Formula; Symmetry; System; Method; Remark; Work function [eV]; expt.
Ir; Fm-3m; (775) surface plane, unreconstructed, vicinal to (111); GGA-PBEsol; not checked against measurements; 5.44; Ir (fcc, Fm-3m): work function 5.3 eV (polycrystal)
RhSi; Pnma; (110) surface plane, outer planes as cut: Si/Rh2/Si/Si at depths of 0.0/0.5/1.0/1.4 Å, axes: 5.6 × 3.1 × 6.4 Å; rev-vdW-DF2; not checked against measurements; 4.84; -
pseudomorphic monolayer of Ta on W(110); -; -; RPBE; the added element's arrangement is assumed; 4.64; -
TiN; Fm-3m; (335) surface plane, unreconstructed, vicinal to N-ended (111), second lowest-energy edge termination in PBEsol at midway chemical potentials, whose least coordinated atom is Ti with 3 neighbours, with 1.3 fewer N atoms per period than the crystal and its terraces would have; GGA-PBEsol; not checked against measurements; 4.44; TiN (Fm-3m): work function 3.75 eV
pseudomorphic monolayer of Co on Ru(0001); -; -; r2SCAN+rVV10; the added element's arrangement is assumed; 4.57; -
NiSi2; Fm-3m; (210) surface plane, outer planes as cut: Ni/Si2/Ni/Si2 at depths of 0.0/0.6/1.2/1.8 Å; optB88-vdW//rev-vdW-DF2; not checked against measurements; 4.69; NiSi2 (Fm-3m): work function 5.03 eV
Cu; Fm-3m; (3 3 -1) surface, unreconstructed, vicinal to (110); r2SCAN+rVV10 on rescaled PBEsol geometries; not checked against measurements; 4.56; -
Ni2Si; Pnma; (101) surface plane, outer planes as cut: Ni/Ni/Ni/Si at depths of 0.0/0.1/0.4/0.7 Å, axes: 5.0 × 3.7 × 7.0 Å; RPBE//rev-vdW-DF2; not checked against measurements; 4.30; Ni2Si (Pnma): work function 4.79 eV (polycrystal)